Simulation summary

At the hybrid DFT (HSE06) level, PbBeN2 [I-42d, no. 122] (lattice fixed to that of BeGeN2) shows an elastic constant C33 of 448.0 GPa, an elastic constant C44 of 152.7 GPa, a Hill-averaged Poisson ratio of 0.393, a speed of sound (longitudinal, polycrystalline) of 6.701 km/s, a polycrystalline transverse sound velocity of 2.815 km/s and a θD from the mean sound velocity of 453.6 K.
At the DFT (PBEsol) level, Li2SiWO6 [R3, no. 146] shows an elastic constant C33 of 131.9 GPa, an elastic constant C44 of 22.83 GPa, a Hill-averaged Poisson ratio of 0.296, a speed of sound (longitudinal, polycrystalline) of 5.523 km/s, a polycrystalline transverse sound velocity of 2.973 km/s and a θD from the mean sound velocity of 463.3 K.
At the DFT (PBEsol) level, InYF6 [R-3, no. 148] shows an elastic constant C33 of 34.67 GPa, an elastic constant C44 of 37.80 GPa, a Hill-averaged Poisson ratio of -0.526, a speed of sound (longitudinal, polycrystalline) of 2.623 km/s, a polycrystalline transverse sound velocity of 2.151 km/s and a θD from the mean sound velocity of 255.2 K.
According to optB88-vdW, 1T-hafnium disulfide has an elastic constant C33 of 42.54 GPa, an elastic constant C44 of 10.80 GPa and a Hill-averaged Poisson ratio of 0.228.
At the DFT (PBEsol) level, Li2ThN2 [P-3m1] shows an elastic constant C33 of 181.7 GPa, an elastic constant C44 of 59.15 GPa, a Hill-averaged Poisson ratio of 0.272, a speed of sound (longitudinal, polycrystalline) of 5.370 km/s, a polycrystalline transverse sound velocity of 3.007 km/s and a θD from the mean sound velocity of 426.5 K.
At the vdW-DF-C09 level, Ge3SeTe2 [P3m1, no. 156] shows an elastic constant C33 of 67.68 GPa, an elastic constant C44 of 42.96 GPa, a Hill-averaged Poisson ratio of 0.232, a speed of sound (longitudinal, polycrystalline) of 4.130 km/s, a polycrystalline transverse sound velocity of 2.440 km/s and a θD from the mean sound velocity of 271.9 K.
According to BEEF-vdW, SnNiAu2 [P4/nmm, no. 129] has an elastic constant C33 of 103.4 GPa, an elastic constant C44 of 2.18 GPa, a Hill-averaged Poisson ratio of 0.460, a speed of sound (longitudinal, polycrystalline) of 2.865 km/s, a polycrystalline transverse sound velocity of 0.783 km/s and a θD from the mean sound velocity of 102.0 K.
According to DFT (r2SCAN), ordered Ta0.5Nb0.5W3 [P4/mmm, no. 123] has an elastic constant C33 of 496.3 GPa, an elastic constant C44 of 108.7 GPa, a Hill-averaged Poisson ratio of 0.308, a speed of sound (longitudinal, polycrystalline) of 5.096 km/s, a polycrystalline transverse sound velocity of 2.683 km/s and a θD from the mean sound velocity of 352.2 K.
At the hybrid DFT (HSE06) level, ordered In0.5Sc0.5BN2 [I-42m, no. 121] shows an elastic constant C33 of 490.9 GPa, an elastic constant C44 of 30.68 GPa, a Hill-averaged Poisson ratio of 0.363, a speed of sound (longitudinal, polycrystalline) of 7.887 km/s, a polycrystalline transverse sound velocity of 3.658 km/s and a θD from the mean sound velocity of 575.9 K.
According to DFT (PBEsol), ordered CdS0.25Se0.75 [P3m1, no. 156] has an elastic constant C33 of 85.35 GPa, an elastic constant C44 of 13.04 GPa, a Hill-averaged Poisson ratio of 0.371, a speed of sound (longitudinal, polycrystalline) of 3.695 km/s, a polycrystalline transverse sound velocity of 1.671 km/s and a θD from the mean sound velocity of 186.2 K.
According to DFT (PBEsol), AlGa3NAs3 [P3m1, no. 156] has an elastic constant C33 of 173.2 GPa, an elastic constant C44 of 33.59 GPa, a Hill-averaged Poisson ratio of 0.318, an empirically estimated Vickers hardness of 4.930 GPa, a speed of sound (longitudinal, polycrystalline) of 4.961 km/s and a polycrystalline transverse sound velocity of 2.562 km/s.
At the DFT (PBEsol) level, Al3Ni2Co [P-3m1, no. 164] shows an elastic constant C33 of 360.2 GPa, an elastic constant C44 of 60.08 GPa, a Hill-averaged Poisson ratio of 0.329, a speed of sound (longitudinal, polycrystalline) of 6.642 km/s, a polycrystalline transverse sound velocity of 3.352 km/s and a θD from the mean sound velocity of 494.4 K.